GaIn$_2$Te$_2$Se (I4mm, No. 107), neutral selenium on the tellurium site (next to 1 Ga and 5 In), 30-atom host supercell, chemical potentials taken from the elemental phases by DFT-PBEsol -> formation enthalpy -0.35 eV
Sc$_3$As$_2$Te (P6$_3$/mmc, No. 194), neutral vacant arsenic site, 48-atom host supercell, chemical potentials taken from the elemental phases by DFT-r2SCAN -> formation enthalpy 4.29 eV
In$_3$Pd$_4$CaSr$_2$ (P-4m2, No. 115), neutral vacant palladium site (site 2 of 3), 30-atom host supercell, chemical potentials taken from the elemental phases by DFT-r2SCAN -> formation enthalpy 1.02 eV
MnHf$_5$Sb$_2$ (C2/c, No. 15), neutral vacant manganese site, 32-atom host supercell, chemical potentials taken from the elemental phases by DFT-PBEsol -> formation enthalpy 2.71 eV
Ca2Ir4Ga3Al (P-4m2), neutral Ca vacancy, 30-atom cell, from the pure elements by DFT-HSE06 (remark: doubtful: it includes the strain energy of another functional's geometry) -> formation enthalpy 4.24 eV
Zr2NbPt9 (P4/mmm), neutral Nb-on-Pt antisite (site 2 of 4), 24-atom cell, from the pure elements by SCAN (remark: doubtful: it includes the strain energy of another functional's geometry) -> formation enthalpy 1.11 eV
Sn$_2$PbS$_2$Se (P2$_1$, No. 4), neutral lead on the selenium site, 24-atom host supercell, chemical potentials taken from the elemental phases by rev-vdW-DF2 (remark: doubtful: it includes the strain energy of another functional's geometry) -> formation enthalpy 2.92 eV
Pb$_7$SSe$_2$Te$_4$ (P1, No. 1), neutral sulfur on the lead site (site 1 of 7), 28-atom host supercell, chemical potentials taken from the elemental phases by SCAN+rVV10 (remark: doubtful: it includes the strain energy of another functional's geometry) -> formation enthalpy 1.63 eV
In2AlPAs2 (P-3m1), neutral In-on-Al antisite, 24-atom cell, from the pure elements by SevenNet-l3i5 (machine-learned potential) -> formation enthalpy 0.65 eV
Pt3Pd4Au (C2/m), neutral Au-on-Pd antisite (next to 3 Au, 4 Pd and 5 Pt), 32-atom cell, from the pure elements by DFT-PBEsol -> formation enthalpy 0.13 eV
Mg$_4$KSb$_3$ (P4/mmm, No. 123), neutral antimony on the magnesium site, 32-atom host supercell, chemical potentials taken from the elemental phases by DFT (LDA) (remark: doubtful: it includes the strain energy of another functional's geometry) -> formation enthalpy 1.71 eV
Pb₆SSeTe₄ (P1, triclinic), neutral interstitial S (Sᵢ), 36-atom cell, from the pure elements by DFT-r2SCAN -> formation enthalpy 0.68 eV
Sn$_4$Pb$_2$S$_3$Se$_3$ (P3m1, No. 156), neutral vacant sulfur site (site 2 of 3), 36-atom host supercell, chemical potentials taken from the elemental phases by SevenNet-0 (machine-learned potential) -> formation enthalpy 0.99 eV
KB3H8 (Cmcm), neutral K vacancy, 72-atom cell, from the pure elements by DFT-r2SCAN -> formation enthalpy 5.60 eV
HfTa4Nb2C7 (C2/m), neutral C vacancy (next to 2 Hf, 1 Nb and 3 Ta), 28-atom cell, from the pure elements by MS0 (remark: doubtful: it includes the strain energy of another functional's geometry) -> formation enthalpy 0.53 eV
Sc$_2$GeSe$_4$ (R3m, No. 160), neutral interstitial lithium, 28-atom host supercell, chemical potentials taken from the elemental phases by r2SCAN+rVV10 -> formation enthalpy -1.68 eV
In2PSb (Ima2), neutral In vacancy (next to 1 P and 3 Sb), 32-atom cell, from the pure elements by DFT-PBEsol -> formation enthalpy 1.79 eV
MoTa$_3$S$_7$Se (R3m, No. 160), neutral vacant tantalum site (site 3 of 3), 36-atom host supercell, chemical potentials taken from the elemental phases by r2SCAN+D3(BJ) -> formation enthalpy 6.12 eV
Zn$_3$Cd$_2$Mg$_3$S$_8$ (Pm, No. 6), neutral magnesium on the cadmium site (site 2 of 2), 32-atom host supercell, chemical potentials taken from the elemental phases by DFT-PBEsol -> formation enthalpy -1.62 eV
Au$_7$Pt (Fm-3m, No. 225), neutral gold on the platinum site, 32-atom simulation cell, Au-rich chemical potentials by DFT-HSE06 (remark: doubtful: it includes the strain energy of another functional's geometry) -> formation enthalpy -0.03 eV
Al$_8$Co$_4$Sc (I4/mmm, No. 139), neutral scandium on the cobalt site, 26-atom host supercell, chemical potentials taken from the elemental phases by DFT-PBEsol (remark: doubtful: it relaxed to a cell whose proportions differ from the given one's by over 8%) -> formation enthalpy 2.09 eV
Sn$_2$Ir$_3$Sc$_2$ (R3m, No. 160), neutral tin on the iridium site (site 2 of 3), 28-atom host supercell, chemical potentials taken from the elemental phases by SevenNet-0 (machine-learned potential) -> formation enthalpy 1.96 eV
Ru$_7$Zr$_4$Ge$_6$ (Im-3m, No. 229), neutral ruthenium on the germanium site, 34-atom host supercell, chemical potentials taken from the elemental phases by r2SCAN+D3(BJ)-ATM (remark: doubtful: it includes the strain energy of another functional's geometry) -> formation enthalpy 1.75 eV
FePt12In3 (P4/mmm), neutral Pt vacancy (site 1 of 5), 32-atom cell, from the pure elements by DFT-r2SCAN -> formation enthalpy 1.63 eV